DFT results

Q: What does scalar-relativistic MP2 give for a two-atom system of uncharged Sc and In in free space (lowest electronic state found, relative to the separated-atom limit) (remark: not checked against measurements)?
A: The E<sub>int</sub> at R = 2.4 Å is 0.148 eV and the E<sub>int</sub> at R = 2.6 Å is -0.323 eV.

Task: estimate the scalar-relativistic LDA result for an isolated pair of neutral Li and Ru atoms (lowest electronic state found, relative to the separate atoms) (remark: not checked against measurements).
Answer: E<sub>int</sub> at R = 0.8 Å 58.76 eV, E<sub>int</sub> at R = 0.9 Å 35.02 eV, E<sub>int</sub> at R = 1 Å 20.50 eV, E<sub>int</sub> at R = 1.1 Å 11.75 eV, E<sub>int</sub> at R = 1.2 Å 6.573 eV and E<sub>int</sub> at R = 1.3 Å 3.566 eV

Q: What does scalar-relativistic LDA give for a two-atom system of uncharged Cd and Pt in free space (lowest electronic state found, relative to the separated-atom limit) (remark: not checked against measurements)?
A: The E<sub>int</sub> at R = 0.4 Å is 8244.4 eV, the E<sub>int</sub> at R = 0.45 Å is 5724.2 eV, the E<sub>int</sub> at R = 0.5 Å is 4099.8 eV, the E<sub>int</sub> at R = 0.6 Å is 2253.2 eV, the E<sub>int</sub> at R = 0.7 Å is 1290.8 eV and the E<sub>int</sub> at R = 0.8 Å is 756.1 eV.

Task: estimate the scalar-relativistic LDA result for a two-atom system of uncharged C and Se in free space (lowest electronic state found, relative to the separated-atom limit) (remark: not checked against measurements).
Answer: E<sub>int</sub> at R = 0.125 Å 9680.1 eV, E<sub>int</sub> at R = 0.15 Å 6972.3 eV, E<sub>int</sub> at R = 0.2 Å 3975.4 eV, E<sub>int</sub> at R = 0.25 Å 2512.7 eV, E<sub>int</sub> at R = 0.3 Å 1713.0 eV and E<sub>int</sub> at R = 0.35 Å 1196.5 eV

Q: What does scalar-relativistic r2SCAN give for a two-atom system of uncharged He and Rh in free space (lowest electronic state found, relative to the separated-atom limit) (remark: not checked against measurements)?
A: The E<sub>int</sub> at R = 2.2 Å is 0.190 eV, the E<sub>int</sub> at R = 2.4 Å is 0.122 eV, the E<sub>int</sub> at R = 2.6 Å is 0.080 eV and the E<sub>int</sub> at R = 2.8 Å is 0.051 eV.

Q: What does scalar-relativistic Hartree-Fock give for an isolated pair of neutral He and Kr atoms (lowest electronic state found, relative to the separate atoms) (remark: the same calculation in r2SCAN missed its lab check on noble gases' repulsion below 80 eV)?
A: The E<sub>int</sub> at R = 0.7 Å is 73.91 eV, the E<sub>int</sub> at R = 0.8 Å is 49.35 eV, the E<sub>int</sub> at R = 0.9 Å is 35.19 eV, the E<sub>int</sub> at R = 1 Å is 26.24 eV, the E<sub>int</sub> at R = 1.1 Å is 19.59 eV and the E<sub>int</sub> at R = 1.2 Å is 14.62 eV.

Task: estimate the scalar-relativistic PBE0 result for an isolated pair of neutral H and V atoms (lowest electronic state found, relative to the separate atoms) (remark: not checked against measurements).
Answer: E<sub>int</sub> at R = 1.2 Å -0.255 eV and E<sub>int</sub> at R = 1.3 Å -1.306 eV

Task: estimate the scalar-relativistic ωB97M-V result for a two-atom system of uncharged Si and Sc in free space (lowest electronic state found, relative to the separated-atom limit) (remark: not checked against measurements).
Answer: E<sub>int</sub> at R = 0.15 Å 10322.6 eV, E<sub>int</sub> at R = 0.2 Å 5912.9 eV, E<sub>int</sub> at R = 0.25 Å 3738.6 eV, E<sub>int</sub> at R = 0.3 Å 2567.0 eV, E<sub>int</sub> at R = 0.35 Å 1793.2 eV and E<sub>int</sub> at R = 0.4 Å 1260.2 eV

Q: What does scalar-relativistic r2SCAN give for an isolated pair of neutral Pd and Ag atoms (lowest electronic state found, relative to the separate atoms) (remark: not checked against measurements)?
A: The E<sub>int</sub> at R = 0.8 Å is 585.4 eV, the E<sub>int</sub> at R = 0.9 Å is 356.7 eV, the E<sub>int</sub> at R = 1 Å is 227.0 eV, the E<sub>int</sub> at R = 1.1 Å is 146.6 eV, the E<sub>int</sub> at R = 1.2 Å is 95.59 eV and the E<sub>int</sub> at R = 1.3 Å is 61.61 eV.

Task: estimate the scalar-relativistic ωB97M-V result for an isolated pair of neutral Si and Ge atoms (lowest electronic state found, relative to the separate atoms) (remark: not checked against measurements).
Answer: E<sub>int</sub> at R = 0.2 Å 8529.3 eV, E<sub>int</sub> at R = 0.25 Å 5340.0 eV, E<sub>int</sub> at R = 0.3 Å 3483.2 eV, E<sub>int</sub> at R = 0.35 Å 2347.9 eV, E<sub>int</sub> at R = 0.4 Å 1642.3 eV and E<sub>int</sub> at R = 0.45 Å 1190.3 eV

Q: What does scalar-relativistic ωB97M-V give for a two-atom system of uncharged K and Xe in free space (lowest electronic state found, relative to the separated-atom limit) (remark: not checked against measurements)?
A: The E<sub>int</sub> at R = 3.25 Å is 0.205 eV, the E<sub>int</sub> at R = 3.5 Å is 0.111 eV and the E<sub>int</sub> at R = 3.75 Å is 0.067 eV.

Task: estimate the scalar-relativistic MP2 result for a two-atom system of uncharged Cl and Co in free space (lowest electronic state found, relative to the separated-atom limit) (remark: not checked against measurements).
Answer: E<sub>int</sub> at R = 0.2 Å 8743.4 eV, E<sub>int</sub> at R = 0.25 Å 5469.7 eV, E<sub>int</sub> at R = 0.3 Å 3572.3 eV, E<sub>int</sub> at R = 0.35 Å 2400.3 eV, E<sub>int</sub> at R = 0.4 Å 1661.5 eV and E<sub>int</sub> at R = 0.45 Å 1190.3 eV

Q: What does scalar-relativistic PBE0 give for a two-atom system of uncharged Sb and Pt in free space (lowest electronic state found, relative to the separated-atom limit) (remark: not checked against measurements)?
A: The E<sub>int</sub> at R = 0.4 Å is 8589.2 eV, the E<sub>int</sub> at R = 0.45 Å is 5979.5 eV, the E<sub>int</sub> at R = 0.5 Å is 4308.8 eV, the E<sub>int</sub> at R = 0.6 Å is 2399.9 eV, the E<sub>int</sub> at R = 0.7 Å is 1383.4 eV and the E<sub>int</sub> at R = 0.8 Å is 819.9 eV.

Task: estimate the scalar-relativistic r2SCAN result for a two-atom system of uncharged Na and Ga in free space (lowest electronic state found, relative to the separated-atom limit) (remark: not checked against measurements).
Answer: E<sub>int</sub> at R = 0.45 Å 926.3 eV, E<sub>int</sub> at R = 0.5 Å 682.1 eV, E<sub>int</sub> at R = 0.6 Å 395.5 eV, E<sub>int</sub> at R = 0.7 Å 243.0 eV, E<sub>int</sub> at R = 0.8 Å 146.8 eV and E<sub>int</sub> at R = 0.9 Å 88.49 eV

Q: What does scalar-relativistic ωB97M-V give for a two-atom system of uncharged P and Sc in free space (lowest electronic state found, relative to the separated-atom limit) (remark: not checked against measurements)?
A: The E<sub>int</sub> at R = 1 Å is 75.44 eV, the E<sub>int</sub> at R = 1.1 Å is 47.34 eV, the E<sub>int</sub> at R = 1.2 Å is 29.81 eV, the E<sub>int</sub> at R = 1.3 Å is 19.10 eV, the E<sub>int</sub> at R = 1.4 Å is 12.14 eV and the E<sub>int</sub> at R = 1.5 Å is 7.288 eV.

Task: estimate the scalar-relativistic CCSD(T) result for a two-atom system of uncharged S and Nb in free space (lowest electronic state found, relative to the separated-atom limit) (remark: not checked against measurements).
Answer: E<sub>int</sub> at R = 0.2 Å 11829.1 eV, E<sub>int</sub> at R = 0.3 Å 4742.0 eV, E<sub>int</sub> at R = 0.35 Å 3297.1 eV, E<sub>int</sub> at R = 0.4 Å 2368.5 eV, E<sub>int</sub> at R = 0.45 Å 1689.4 eV and E<sub>int</sub> at R = 0.5 Å 1228.9 eV

Task: estimate the scalar-relativistic CCSD(T) result for a two-atom system of uncharged Nb and Pt in free space (lowest electronic state found, relative to the separated-atom limit) (remark: not checked against measurements; lacks spin-orbit coupling, which matters here).
Answer: E<sub>int</sub> at R = 1.8 Å -0.814 eV and E<sub>int</sub> at R = 2 Å -4.024 eV

Task: estimate the scalar-relativistic MP2 result for a two-atom system of uncharged O and Re in free space (lowest electronic state found, relative to the separated-atom limit) (remark: not checked against measurements; lacks spin-orbit coupling, which matters here).
Answer: E<sub>int</sub> at R = 0.8 Å 143.7 eV, E<sub>int</sub> at R = 0.9 Å 79.71 eV, E<sub>int</sub> at R = 1 Å 43.53 eV, E<sub>int</sub> at R = 1.1 Å 21.86 eV, E<sub>int</sub> at R = 1.2 Å 8.794 eV and E<sub>int</sub> at R = 1.3 Å 1.149 eV

Q: What does scalar-relativistic LDA give for a two-atom system of uncharged Mo and Xe in free space (lowest electronic state found, relative to the separated-atom limit) (remark: not checked against measurements)?
A: The E<sub>int</sub> at R = 0.8 Å is 642.3 eV, the E<sub>int</sub> at R = 0.9 Å is 411.2 eV, the E<sub>int</sub> at R = 1 Å is 271.8 eV, the E<sub>int</sub> at R = 1.1 Å is 182.0 eV, the E<sub>int</sub> at R = 1.2 Å is 122.6 eV and the E<sub>int</sub> at R = 1.3 Å is 83.84 eV.

Q: What does scalar-relativistic r2SCAN give for a two-atom system of uncharged Si and S in free space (lowest electronic state found, relative to the separated-atom limit) (remark: not checked against measurements)?
A: The E<sub>int</sub> at R = 1.5 Å is -0.310 eV and the E<sub>int</sub> at R = 1.6 Å is -3.326 eV.

Task: estimate the scalar-relativistic MP2 result for a two-atom system of uncharged N and Cu in free space (lowest electronic state found, relative to the separated-atom limit) (remark: not checked against measurements).
Answer: E<sub>int</sub> at R = 0.125 Å 9782.9 eV, E<sub>int</sub> at R = 0.15 Å 7067.5 eV, E<sub>int</sub> at R = 0.2 Å 4000.4 eV, E<sub>int</sub> at R = 0.25 Å 2472.3 eV, E<sub>int</sub> at R = 0.3 Å 1642.9 eV and E<sub>int</sub> at R = 0.35 Å 1148.5 eV

Task: estimate the scalar-relativistic PBE0 result for a two-atom system of uncharged Na and Fe in free space (lowest electronic state found, relative to the separated-atom limit) (remark: not checked against measurements).
Answer: E<sub>int</sub> at R = 0.15 Å 9825.3 eV, E<sub>int</sub> at R = 0.2 Å 5587.0 eV, E<sub>int</sub> at R = 0.25 Å 3510.2 eV, E<sub>int</sub> at R = 0.3 Å 2378.2 eV, E<sub>int</sub> at R = 0.35 Å 1620.6 eV and E<sub>int</sub> at R = 0.4 Å 1114.1 eV

Q: What does scalar-relativistic r2SCAN give for a two-atom system of uncharged Co and Zn in free space (lowest electronic state found, relative to the separated-atom limit) (remark: not checked against measurements)?
A: The E<sub>int</sub> at R = 0.25 Å is 8538.3 eV, the E<sub>int</sub> at R = 0.3 Å is 5533.7 eV, the E<sub>int</sub> at R = 0.35 Å is 3795.1 eV, the E<sub>int</sub> at R = 0.4 Å is 2582.7 eV, the E<sub>int</sub> at R = 0.45 Å is 1768.6 eV and the E<sub>int</sub> at R = 0.5 Å is 1242.9 eV.

Task: estimate the scalar-relativistic MP2 result for a two-atom system of uncharged C and Zr in free space (lowest electronic state found, relative to the separated-atom limit) (remark: not checked against measurements).
Answer: E<sub>int</sub> at R = 0.4 Å 980.4 eV, E<sub>int</sub> at R = 0.45 Å 709.0 eV, E<sub>int</sub> at R = 0.5 Å 526.2 eV, E<sub>int</sub> at R = 0.6 Å 306.1 eV, E<sub>int</sub> at R = 0.7 Å 182.2 eV and E<sub>int</sub> at R = 0.8 Å 107.1 eV

Task: estimate the scalar-relativistic CCSD(T) result for a two-atom system of uncharged Ne and Br in free space (lowest electronic state found, relative to the separated-atom limit) (remark: not checked against measurements).
Answer: E<sub>int</sub> at R = 0.45 Å 972.7 eV, E<sub>int</sub> at R = 0.5 Å 724.7 eV, E<sub>int</sub> at R = 0.6 Å 425.8 eV, E<sub>int</sub> at R = 0.7 Å 252.7 eV, E<sub>int</sub> at R = 0.8 Å 149.4 eV and E<sub>int</sub> at R = 0.9 Å 90.19 eV

Task: estimate the scalar-relativistic Hartree-Fock result for an isolated pair of neutral Mn and Kr atoms (lowest electronic state found, relative to the separate atoms) (remark: not checked against measurements).
Answer: E<sub>int</sub> at R = 2 Å 4.397 eV, E<sub>int</sub> at R = 2.2 Å 2.612 eV, E<sub>int</sub> at R = 2.4 Å 1.655 eV, E<sub>int</sub> at R = 2.6 Å 1.097 eV, E<sub>int</sub> at R = 2.8 Å 0.745 eV and E<sub>int</sub> at R = 3 Å 0.509 eV

Task: estimate the scalar-relativistic r2SCAN result for a two-atom system of uncharged Zn and Ga in free space (lowest electronic state found, relative to the separated-atom limit) (remark: not checked against measurements).
Answer: E<sub>int</sub> at R = 0.25 Å 9562.1 eV, E<sub>int</sub> at R = 0.3 Å 6269.9 eV, E<sub>int</sub> at R = 0.35 Å 4202.3 eV, E<sub>int</sub> at R = 0.4 Å 2838.5 eV, E<sub>int</sub> at R = 0.45 Å 1988.0 eV and E<sub>int</sub> at R = 0.5 Å 1442.5 eV

Task: estimate the scalar-relativistic Hartree-Fock result for a two-atom system of uncharged O and Tl in free space (lowest electronic state found, relative to the separated-atom limit) (remark: not checked against measurements).
Answer: E<sub>int</sub> at R = 0.2 Å 10153.5 eV, E<sub>int</sub> at R = 0.25 Å 6312.3 eV, E<sub>int</sub> at R = 0.3 Å 4082.3 eV, E<sub>int</sub> at R = 0.35 Å 2748.4 eV, E<sub>int</sub> at R = 0.4 Å 1925.0 eV and E<sub>int</sub> at R = 0.45 Å 1387.4 eV

Q: What does scalar-relativistic LDA give for a two-atom system of uncharged Li and K in free space (lowest electronic state found, relative to the separated-atom limit) (remark: not checked against measurements)?
A: The E<sub>int</sub> at R = 1.2 Å is 11.62 eV, the E<sub>int</sub> at R = 1.3 Å is 7.995 eV, the E<sub>int</sub> at R = 1.4 Å is 5.595 eV, the E<sub>int</sub> at R = 1.5 Å is 3.999 eV, the E<sub>int</sub> at R = 1.6 Å is 2.918 eV and the E<sub>int</sub> at R = 1.8 Å is 1.600 eV.

Q: What does scalar-relativistic LDA give for a two-atom system of uncharged Cu and Rb in free space (lowest electronic state found, relative to the separated-atom limit) (remark: not checked against measurements)?
A: The E<sub>int</sub> at R = 1.2 Å is 43.40 eV, the E<sub>int</sub> at R = 1.3 Å is 27.31 eV, the E<sub>int</sub> at R = 1.4 Å is 16.98 eV, the E<sub>int</sub> at R = 1.5 Å is 10.34 eV, the E<sub>int</sub> at R = 1.6 Å is 6.087 eV and the E<sub>int</sub> at R = 1.8 Å is 1.571 eV.

Q: What does scalar-relativistic PBE0 give for an isolated pair of neutral Kr and Sn atoms (lowest electronic state found, relative to the separate atoms) (remark: not checked against measurements)?
A: The E<sub>int</sub> at R = 0.7 Å is 908.1 eV, the E<sub>int</sub> at R = 0.8 Å is 554.7 eV, the E<sub>int</sub> at R = 0.9 Å is 342.5 eV, the E<sub>int</sub> at R = 1 Å is 218.6 eV, the E<sub>int</sub> at R = 1.1 Å is 144.4 eV and the E<sub>int</sub> at R = 1.2 Å is 98.02 eV.

Q: What does scalar-relativistic LDA give for a two-atom system of uncharged Ne and Cs in free space (lowest electronic state found, relative to the separated-atom limit) (remark: not checked against measurements)?
A: The E<sub>int</sub> at R = 3.25 Å is -0.021 eV.